DFT results

## tetragonal CuBa2O4 (space group I4/mmm)
HSE06 results
near-Fermi-level density of states (DOS, window half-width ≈ 0.2 eV): 0.121 states/eV per atom

## tetragonal AlTiN2 (space group I41/amd)
r²SCAN results
near-Fermi-level density of states (DOS, window half-width ≈ 0.2 eV): 0.271 states/eV per atom

## Ag3Sb (space group Pmmn), +2.25% biaxial strain in the (010) plane, other dimensions held
r2SCAN+SOC results
near-Fermi-level density of states (DOS, window half-width ≈ 0.2 eV): 0.192 states/eV per atom
strain energy: 10.24 meV atom⁻¹
mean in-plane stress (negative in compression): 3.515 GPa

## rhombohedral IrPbF6 (space group R-3)
vdW-DF-cx results
near-Fermi-level density of states (DOS, window half-width ≈ 0.2 eV): 0.844 states/eV per atom
spin polarization near the Fermi level: -87.46 %
maximum site-projected spin moment: 0.629 μ_B

## hexagonal CuNiMo (space group P-6m2)
PBEsol results
near-Fermi-level density of states (DOS, window half-width ≈ 0.2 eV): 0.385 states/eV per atom
mean carrier speed at the Fermi energy: 4.613 10⁵ m/s
Hill-averaged shear modulus G_H: 111.3 GPa
Young's modulus (Voigt–Reuss–Hill average): 289.2 GPa
C11: 416.9 GPa
C12: 168.8 GPa

## hexagonal InTi2N (space group P63/mmc)
OFR2 results
near-Fermi-level density of states (DOS, window half-width ≈ 0.2 eV): 0.529 states/eV per atom

## trigonal In3NAsSb (space group P3m1), +1% axial strain along [1-100] at fixed cross-section
HSE06 results
near-Fermi-level density of states (DOS, window half-width ≈ 0.2 eV): 0.142 states/eV per atom

## tetragonal CuAuSrGe2 (space group I-4m2), +0.75% isotropic strain within the (001) plane
MS-B86bl results
near-Fermi-level density of states (DOS, window half-width ≈ 0.2 eV): 0.314 states/eV per atom
strain energy: 0.607 meV atom⁻¹
mean in-plane stress (negative in compression): 0.916 GPa

## tetragonal SnV3 (space group P4/mmm)
BEEF-vdW results
near-Fermi-level density of states (DOS, window half-width ≈ 0.2 eV): 0.943 states/eV per atom
mean carrier speed at the Fermi energy: 2.213 10⁵ m/s

## Zr3Nb3C4 (space group C2)
AM05 results
near-Fermi-level density of states (DOS, window half-width ≈ 0.2 eV): 0.609 states/eV per atom

## T′-CuLa2O4, +3% isotropic strain within the (110) plane
HISS results
near-Fermi-level density of states (DOS, window half-width ≈ 0.2 eV): 0.082 states/eV per atom
strain energy: 23.73 meV atom⁻¹
mean in-plane stress (negative in compression): 8.530 GPa

## cubic AlCuGe (space group F-43m)
LDA results
near-Fermi-level density of states (DOS, window half-width ≈ 0.2 eV): 0.207 states/eV per atom
mean carrier speed at the Fermi energy: 7.678 10⁵ m/s
Hill-averaged shear modulus G_H: 10.20 GPa
Young's modulus (Voigt–Reuss–Hill average): 29.59 GPa
C11: 105.5 GPa
C12: 94.83 GPa

## rhombohedral AuPdO2 (space group R-3m)
LDA results
near-Fermi-level density of states (DOS, window half-width ≈ 0.2 eV): 0.607 states/eV per atom
mean carrier speed at the Fermi energy: 3.793 10⁵ m/s

## monoclinic Ni4TeS3 (space group Pm), fixed Be4TeS3 cell
r2SCAN+rVV10 results
near-Fermi-level density of states (DOS, window half-width ≈ 0.2 eV): 0.741 states/eV per atom

## VN2S6 (space group R3), +2.25% biaxial strain in the (0001) plane
HISS results
near-Fermi-level density of states (DOS, window half-width ≈ 0.2 eV): 0.309 states/eV per atom

## hexagonal Al3ZnCa3Ge2 (space group P-62m)
AM05 results
near-Fermi-level density of states (DOS, window half-width ≈ 0.2 eV): 0.349 states/eV per atom

## tetragonal Ti2Hf2O (space group P4/mmm), fixed Hf2Zr2O cell
PBEsol results
near-Fermi-level density of states (DOS, window half-width ≈ 0.2 eV): 0.878 states/eV per atom

## orthorhombic TaNb3AsBi3 (space group Pmm2), -1.2% strain applied along the [010] axis
optB86b-vdW results
near-Fermi-level density of states (DOS, window half-width ≈ 0.2 eV): 0.292 states/eV per atom

## orthorhombic NiMo (space group Pmma)
LDA results
near-Fermi-level density of states (DOS, window half-width ≈ 0.2 eV): 0.901 states/eV per atom

## orthorhombic AgNb2 (space group Fmmm)
optB88-vdW results
near-Fermi-level density of states (DOS, window half-width ≈ 0.2 eV): 0.668 states/eV per atom
mean carrier speed at the Fermi energy: 4.722 10⁵ m/s

## tetragonal Au3Ta (space group P4/mmm)
HSE12s results
near-Fermi-level density of states (DOS, window half-width ≈ 0.2 eV): 0.452 states/eV per atom
mean carrier speed at the Fermi energy: 7.447 10⁵ m/s

## orthorhombic LaBa3 (space group Cmmm), fixed Ba3Sr cell
r2SCAN+SOC results
near-Fermi-level density of states (DOS, window half-width ≈ 0.2 eV): 1.562 states/eV per atom
mean carrier speed at the Fermi energy: 2.147 10⁵ m/s

## monoclinic Co2MnVTa2 (space group C2/m)
r²SCAN results
remark: doubtful
near-Fermi-level density of states (DOS, window half-width ≈ 0.2 eV): 0.880 states/eV per atom
spin polarization near the Fermi level: -1.44 %
maximum site-projected spin moment: 2.312 μ_B

## WAg5 (space group R32)
HISS results
near-Fermi-level density of states (DOS, window half-width ≈ 0.2 eV): 0.478 states/eV per atom
Hill-averaged shear modulus G_H: 35.58 GPa
Young's modulus (Voigt–Reuss–Hill average): 97.52 GPa
C11: 225.3 GPa
C12: 112.9 GPa
C13: 68.76 GPa

## trigonal SnTiS2Te2 (space group P3m1)
rVV10 results
near-Fermi-level density of states (DOS, window half-width ≈ 0.2 eV): 0.298 states/eV per atom
Hill-averaged shear modulus G_H: 16.55 GPa
Young's modulus (Voigt–Reuss–Hill average): 42.76 GPa
C11: 85.26 GPa
C12: 31.13 GPa
C13: 16.47 GPa

## tetragonal RuBaAs (space group P4/nmm), -1% isotropic strain within the (001) plane
WC results
remark: doubtful: it relaxed to a cell whose proportions differ from the given one's by over 8%
near-Fermi-level density of states (DOS, window half-width ≈ 0.2 eV): 0.779 states/eV per atom
strain energy: 1.687 meV atom⁻¹
mean in-plane stress (negative in compression): -1.048 GPa

## trigonal Tl2Se (space group P-3m1)
r²SCAN results
near-Fermi-level density of states (DOS, window half-width ≈ 0.2 eV): 0.039 states/eV per atom

## tetragonal InAg (space group P4/nmm)
WC results
near-Fermi-level density of states (DOS, window half-width ≈ 0.2 eV): 0.399 states/eV per atom

## orthorhombic Sn2Cu (space group Pnnm), fixed AuSn2 cell
WC results
near-Fermi-level density of states (DOS, window half-width ≈ 0.2 eV): 0.492 states/eV per atom

## rhombohedral GaGeSi6 (space group R3)
PBEsol results
near-Fermi-level density of states (DOS, window half-width ≈ 0.2 eV): 0.199 states/eV per atom

## trigonal PdBaPO6 (space group P312)
HSE06 results
near-Fermi-level density of states (DOS, window half-width ≈ 0.2 eV): 0.441 states/eV per atom
Hill-averaged shear modulus G_H: 45.52 GPa
Young's modulus (Voigt–Reuss–Hill average): 121.2 GPa
C11: 236.6 GPa
C12: 121.7 GPa
C13: 61.29 GPa

## trigonal AlGa2P2As (space group P-3m1), under 6 GPa pressure
r²SCAN results
near-Fermi-level density of states (DOS, window half-width ≈ 0.2 eV): 0.372 states/eV per atom